Calculated properties

## the reaction Ta(CH3NCH2)(N(CH3)2)* → Ta(N(CH3)2)* + CH3NCH2* on Si-terminated TaSi2(10-12)
r2SCAN+rVV10//rev-vdW-DF2 results
remark: this method puts whole depositions too far uphill
reaction energy (each species adsorbed separately): 0.06 eV

## dissociation of adsorbed HF into adsorbed F and H on W(110)
r2SCAN+rVV10//rev-vdW-DF2 results
remark: not checked against measurements
reaction energy (each species adsorbed separately): -1.81 eV

## *MoF6 → *MoF5 + *F over Mo(110)
RPBE//rev-vdW-DF2 results
remark: this method puts whole depositions too far uphill; an adsorbed state has a lower form, perhaps behind a barrier
reaction energy (each species adsorbed separately): -1.62 eV

## clean (0001) facet of Ru, reaction RuO4 → RuO3* + O* at a full inhibitor layer of 1,3-dimethylimidazol-2-ylidene (bound by IMe → C5H7N2* + ½ H2; 3.8 per nm²), 1.57 nm² supercell
optB88-vdW//r2SCAN+rVV10 results
remark: not checked against measurements; the inhibitors move aside, over an unknown barrier
reaction energy (from the separated reactants to the adsorbed products): -2.35 eV

## CCC* dissociation into C2* and C* on the Al-terminated RuAl(100) surface
RPBE//rev-vdW-DF2 results
remark: not checked against measurements
reaction energy (each species adsorbed separately): 0.09 eV

## methyl-terminated amorphous SiO2 with residual OH (2.8 Si-CH3 and 1.4 OH per nm²), a model of SiOCH, reaction Ru(tmm)(CO)3 → Ru(tmm)(CO)2* + CO (Ru(tmm)(CO)3 = tricarbonyl(trimethylenemethane)ruthenium) at a full inhibitor layer of HCOOH (bound by HCOOH + OH* → CHO2* + H2O; 1.4 per nm²), 1.45 nm² supercell
rev-vdW-DF2//r2SCAN+rVV10 results
remark: not checked against measurements; one patch of a glass that a learned potential made; the slab may have a lower form
reaction energy (from the separated reactants to the adsorbed products): 1.04 eV
reaction energy (from the separated reactants to the separated products): 1.24 eV

## organosilicate glass (SiCOH) with CH3/Si = 2/3 (Si27C18O45H54 model), reaction Si-O + H2 → Si-H + H-O of one molecule with one Si-O bond, min. found across such bonds
r2SCAN on r2SCAN+rVV10 geometries results
remark: the same calculation in r2SCAN+rVV10 missed its lab check on reaction energies; the glass is a bond-switching model
reaction energy (from the free gas and the empty glass, negative if favourable): 0.93 eV

## surface decomposition of CH3CH2C* to CH3CHC* + H* on the Al termination of Al3Ta(110)
RPBE//rev-vdW-DF2 results
remark: not checked against measurements
reaction energy (each species adsorbed separately): 0.49 eV